According to DFT-PBE, MoNbTi$_2$Zr$_4$Si$_8$ [Cm] (-2.4% [010] uniaxial strain, lateral dimensions fixed) has a density of states within about 0.4 eV of the Fermi level of 0.474 states/eV per atom, an energy relative to the unstrained cell of 7.952 meV/atom and a uniaxial stress, positive in tension of -6.492 GPa.